Calculated properties

bare non-crystalline InGaZnO₄, surface Zn atom (bonded to 3 O, and to Cl of the adsorbate; 1.8 Å below the adsorbate-free surface's top heavy atom) beside intact adsorbed SiH2Cl2, coverage 0.86 per nm²
functional: PBEsol ΔSCF on r2SCAN+rVV10 geometries
remark: its lab check passed, but had no case like this; one small patch, and a learned potential made the glass; its calibration, in a metal, may not carry over; at best metastable, as a reacted form is lower
BE(Zn 2p3/2) relative to E_vac of the surface prior to adsorption (single-line experimental calibration): 1027.67 eV

hydroxylated wurtzite ZnO(0001) surface with 5.6 OH per nm² in bridge sites, Zn atom (in HOZn; bonded to O, and to 2 O of the surface) of the adsorbed product of the step O-ZnEt* + H2O → O-Zn(OH)* + C2H6 (earlier: ZnEt2 binds at O-H and loses Et as C2H6), coverage 0.92 per nm²
functional: PBEsol ΔSCF on r2SCAN+rVV10 geometries
remark: its lab check passed, but had no case like this; the slab has an unscreened polarization field; the slab's own field lowers the top's lines by roughly 0.2 eV against the substrate's; its calibration, in a metal, may not carry over; the product may have lower forms
BE(Zn 2p3/2) relative to E_vac of the surface prior to adsorption (single-line experimental calibration): 1024.98 eV